Computed values

Formula  System  Method  Remark  Mean displacement of the anion sublattice relative to the cation sublattice [angstrom]  Anion effective charge Z_eff averaged over its displacement [e]
ZrO₂, polar orthorhombic phase (Pca21)  (111) film at -3% biaxial strain, uniform polarization reversal through the tetragonal structure  r2SCAN+rVV10  the tetragonal structure is distorted  0.620  -1.98
polar orthorhombic ZrO₂ with Si substituting for 6.25% of the cations  (001) film at -3% biaxial strain, one quasi-random Zr30Si2O64 cell, uniform polarization reversal through the tetragonal structure  r2SCAN+rVV10  the tetragonal structure is distorted  0.578  -2.03
Pca21-phase Hf₀.₅Zr₀.₅O₂ with Mo on 12.5% and vacancies on 6.25% of the cation sites, the vacancies compensating the dopant charge  stress-free, one quasi-random Zr14Hf12Mo4O64 cell, uniform polarization reversal with oxygen crossing the cation planes, through Pbcm  r2SCAN+rVV10  -  0.867  -2.06
polar Pca2₁ phase of ZrO₂ with 6.25 cat.% Gd and compensating vacancies on 1.56% of O sites  stress-free, one quasi-random Zr30Gd2O63 cell, uniform polarization reversal through the tetragonal structure  r2SCAN+rVV10  -  0.522  -1.99
orthorhombic Pca2_1 ZrO₂ with Al and Ti on 12.5% and 6.25% of the cation sites and compensating V_O on 3.12% of the O sites  stress-free, one quasi-random Zr26Al4Ti2O62 cell, uniform polarization reversal with the polar and spacer layers swapping roles  r2SCAN+rVV10  -  0.432  -1.96
orthorhombic Pca2_1 HfO₂ with Al and Ce on 12.5% and 6.25% of the cation sites and compensating V_O on 3.12% of the O sites  stress-free, one quasi-random Hf26Al4Ce2O62 cell, uniform polarization reversal with the polar and spacer layers swapping roles  r2SCAN+rVV10  -  0.417  -1.94
polar Pca2₁ phase of ZrO₂ with 3.12 cat.% Mg and compensating vacancies on 1.56% of O sites  (001) film at 0% biaxial strain, one quasi-random Zr31MgO63 cell, uniform polarization reversal with the polar and spacer layers swapping roles  r2SCAN+rVV10  -  0.542  -1.97
polar orthorhombic (Pca21) HfO2 with Al on 6.25% of the cation sites and Nb on 6.25% of the cation sites  stress-free, one quasi-random Hf28Al2Nb2O64 cell, uniform polarization reversal with oxygen crossing the cation planes, through Pbcm  r2SCAN+rVV10  -  0.744  -2.03
polar orthorhombic ZrO₂ with Ge substituting for 6.25% of the cations  (111) film at +1% biaxial strain, one quasi-random Zr30Ge2O64 cell, uniform polarization reversal through the tetragonal structure  r2SCAN+rVV10  -  0.445  -1.94
polar Pca2₁ phase of Hf₀.₅Zr₀.₅O₂ with 3.12 cat.% Mg and compensating vacancies on 1.56% of O sites  (001) film at -3% biaxial strain, one quasi-random Zr16Hf15MgO63 cell, uniform polarization reversal with the polar and spacer layers swapping roles  r2SCAN+rVV10  -  0.588  -2.07
polar orthorhombic ZrO₂ with Ti substituting for 6.25% of the cations  (111) film at -1% biaxial strain, one quasi-random Zr30Ti2O64 cell, uniform polarization reversal with oxygen crossing the cation planes, through Pbcm  r2SCAN+rVV10  -  0.681  -2.02
polar orthorhombic HfO₂ with Ce substituting for 6.25% of the cations  (111) film at -3% biaxial strain, one quasi-random Hf30Ce2O64 cell, uniform polarization reversal with oxygen crossing the cation planes, through Pbcm  r2SCAN+rVV10  -  0.662  -2.04
ytterbium-doped wurtzite GaN (8.33% of cation sites)  stress-free, one quasi-random Ga44Yb4N48 cell, uniform polarization reversal through the layered hexagonal structure  r2SCAN+rVV10  -  1.259  -2.98
lanthanum-doped wurtzite AlN (16.7% of cation sites)  (0001) film at +3% biaxial strain, one quasi-random Al40La8N48 cell, uniform polarization reversal through the layered hexagonal structure  r2SCAN+rVV10  -  1.109  -3.04
HfO₂, polar orthorhombic phase (Pca21)  (111) film at -2% biaxial strain, uniform polarization reversal with oxygen crossing the cation planes, through Pbcm  r2SCAN+rVV10  -  0.655  -2.04
polar Pca2₁ phase of ZrO₂ with 6.25 cat.% Gd and compensating vacancies on 1.56% of O sites  (001) film at +1% biaxial strain, one quasi-random Zr30Gd2O63 cell, uniform polarization reversal with oxygen crossing the cation planes, through Pbcm  r2SCAN+rVV10  -  0.744  -2.03